Computed values

formula  space group  theory  largest lasting moment of a d shell in the paramagnet [μB]  largest instantaneous moment of a d shell [μB]  mass enhancement of the quasiparticles
monoclinic WNb2S6  C2/m  PBEsol+DMFT  0.080  1.664  1.039